{"formula": "MnIrO4", "sg": "No. 109", "xc": "r2SCAN+rVV10 with the gap of HSE06, with independent particles", "film extinction coefficient at 365 nm": 1.83, "film refractive index at 365 nm": 2.50}
{"formula": "Ho2AlS", "sg": "Cmcm", "xc": "r2SCAN+rVV10, with independent particles", "film extinction coefficient at 365 nm": 1.38, "film refractive index at 365 nm": 1.98}
{"formula": "MgNi5B2", "sg": "No. 71", "xc": "r2SCAN, with independent particles", "film extinction coefficient at 365 nm": 2.52, "film refractive index at 365 nm": 2.18}
{"formula": "PmSe", "sg": "No. 194", "xc": "r2SCAN+rVV10, with independent particles", "film extinction coefficient at 365 nm": 0.60, "film refractive index at 365 nm": 2.34}
{"formula": "Sc3AsTe2", "sg": "No. 166", "xc": "r2SCAN+rVV10, with independent particles", "film extinction coefficient at 365 nm": 1.60, "film refractive index at 365 nm": 2.71}
{"formula": "Zn2Sn2Sb3As", "sg": "No. 5", "xc": "r2SCAN with the gap of HSE06, with independent particles", "film extinction coefficient at 365 nm": 2.07, "film refractive index at 365 nm": 3.78}
{"formula": "RbGdSe2", "sg": "No. 166", "xc": "r2SCAN with the gap of HSE06, with independent particles", "film extinction coefficient at 365 nm": 0.36, "film refractive index at 365 nm": 3.10}
{"formula": "SrPd2Sn4", "sg": "No. 63", "xc": "r2SCAN+rVV10, with independent particles", "film extinction coefficient at 365 nm": 2.76, "film refractive index at 365 nm": 2.04}
{"formula": "Ta2VO6", "sg": "P42/mnm", "xc": "r2SCAN with the gap of HSE06, with independent particles", "film extinction coefficient at 365 nm": 0.62, "film refractive index at 365 nm": 1.63}
{"formula": "La2ZnNiO6", "sg": "No. 14", "xc": "r2SCAN+U with the gap of HSE06, with independent particles", "film extinction coefficient at 365 nm": 2.12, "film refractive index at 365 nm": 2.49}
{"formula": "Hf2Zr3N4", "sg": "No. 164", "xc": "r2SCAN, with independent particles", "film extinction coefficient at 365 nm": 1.48, "film refractive index at 365 nm": 1.68}
{"formula": "GdCdSn", "sg": "No. 189", "xc": "r2SCAN, with independent particles", "film extinction coefficient at 365 nm": 3.12, "film refractive index at 365 nm": 2.43}
{"formula": "Ti6Sn2As", "sg": "No. 189", "xc": "r2SCAN, with independent particles", "film extinction coefficient at 365 nm": 2.39, "film refractive index at 365 nm": 1.98}
{"formula": "Sr3Rh8B6", "sg": "No. 69", "xc": "r2SCAN, with independent particles", "film extinction coefficient at 365 nm": 2.06, "film refractive index at 365 nm": 2.38}
{"formula": "ordered ScMg0.75Zn0.25", "sg": "No. 123", "xc": "r2SCAN, with independent particles", "film extinction coefficient at 365 nm": 1.99, "film refractive index at 365 nm": 1.44}
{"formula": "SrLaFeRuO6", "sg": "No. 7", "xc": "r2SCAN with the gap of HSE06, with independent particles", "film extinction coefficient at 365 nm": 0.57, "film refractive index at 365 nm": 2.27}
{"formula": "Hf2CuSi4", "sg": "No. 63", "xc": "r2SCAN, with independent particles", "film extinction coefficient at 365 nm": 2.72, "film refractive index at 365 nm": 3.02}
{"formula": "FeCo6Al5", "sg": "Cmmm", "xc": "r2SCAN, with independent particles", "film extinction coefficient at 365 nm": 2.05, "film refractive index at 365 nm": 2.02}
{"formula": "La5Te4Br", "sg": "R-3m", "xc": "r2SCAN+rVV10, with independent particles", "film extinction coefficient at 365 nm": 0.45, "film refractive index at 365 nm": 2.27}
{"formula": "CuRh2Te4", "sg": "No. 227", "xc": "r2SCAN, with independent particles", "film extinction coefficient at 365 nm": 2.36, "film refractive index at 365 nm": 1.86}
{"formula": "Sr2Rh7P6", "sg": "No. 113", "xc": "r2SCAN, with independent particles", "film extinction coefficient at 365 nm": 2.31, "film refractive index at 365 nm": 2.16}
{"formula": "GdPd2Si", "sg": "No. 62", "xc": "r2SCAN, with independent particles", "film extinction coefficient at 365 nm": 2.26, "film refractive index at 365 nm": 2.36}
{"formula": "Fe11O12", "sg": "No. 2", "xc": "r2SCAN+U with the gap of HSE06, with independent particles", "film extinction coefficient at 365 nm": 0.28, "film refractive index at 365 nm": 2.57}
{"formula": "ReO3-type CaZrF6", "xc": "r2SCAN with the gap of HSE06, with independent particles", "film extinction coefficient at 365 nm": 0.00, "film refractive index at 365 nm": 1.39}